ωB97M-V/SMD//B3LYP-D4 run on breaking of the B-O bond of [BF2(OH)-OH]⁻ with HF as the aqueous etchant, 3 more waters included explicitly, 1 mol dm⁻³ etchant, proceeds dissociatively (remark: this method missed its lab check; rough, as its top isn't a saddle) finished: gas-phase electronic component of the free-energy barrier at 25 °C = -50.9 kJ mol⁻¹, solvation contribution to the Gibbs free energy of activation (implicit solvent, 25 °C) = 70.9 kJ mol⁻¹, ΔZPVE term in ΔG‡ (25 °C) = 1.9 kJ mol⁻¹, ΔH‡_thermal (25 °C, excl. ZPE) = 5.1 kJ mol⁻¹, −TΔS‡ at 25 °C = 34.9 kJ mol⁻¹
transition-state theory on rev-vdW-DF2//r²SCAN+rVV10 run on a-HfO2 with a surface OH coverage of 6.7 per nm², reaction Si(nPr)(OMe)3 → Si(nPr)(OMe)2* + OMe* (with further changes of bonds; Si(nPr)(OMe)3 = trimethoxy(propyl)silane), 1.19 nm² periodic slab, gas held at 10 Pa (remark: this method missed its lab check on sticking probabilities; a lower path may exist; one patch of a glass that a learned potential made; other bonds change too; the product can fall back, so it assumes a further step that takes 1 s; with estimated vibrations) finished: log10 of the site-normalised net rate (s⁻¹) at 150 °C, parallel reactions not considered = -1.7, log10 of the site-normalised net rate (s⁻¹) at 250 °C, parallel reactions not considered = -2.9, log10 of the site-normalised net rate (s⁻¹) at 350 °C, parallel reactions not considered = -5.4, log10 of the site-normalised net rate (s⁻¹) at 450 °C, parallel reactions not considered = -7.3